First-principles data

PBE+D3(BJ) gives As1 P3 (Cm) a ρ<sub>calc</sub> of 3.725 g/cm^3, a mean nearest-neighbor separation of 2.262 Å, a unit-cell parameter a of 10.37 Å, a b lattice parameter of 3.428 Å, a cell parameter along the c axis of 4.211 Å and a conventional-cell β of 90.82 degrees.
MACE-MPA-0 (machine-learned potential) predicts that the Cd2 S2 Se1 Zn1 (11-20) surface (P3m1) (8.3 Å film) has a surface energy γ of 0.24 J m-2.